DFT results

Sn₂PbO₄ (P4₂/mbc, No. 135) by optB86b-vdW (remark: doubtful: it includes the strain energy of another functional's geometry) → enthalpy of mixing ΔH_mix from the P42/mbc end members Pb₃O₄ and Sn₃O₄ 216.0 meV atom⁻¹